Compound & Case & Functional & Wiberg bond index of the Ge–N bond to the leaving group & IAO net charge q(Ge) of the central atom [e] & Intrinsic atomic orbital (IAO) charge of the departing nitrogen [e] \\
\hline
first transition state in the aqueous cleavage of the Ge-N bond of GeF3-NH2 (a cluster model of the oxidised surface of a nitride of Ge) by acid hydrolysis with H3O⁺ & 3 further explicit waters, etchant at 1 mol/L, associative path; at this point: Ge-O forms & ωB97M-V/SMD//B3LYP-D4 & 0.92 & 1.94 & -0.94 \\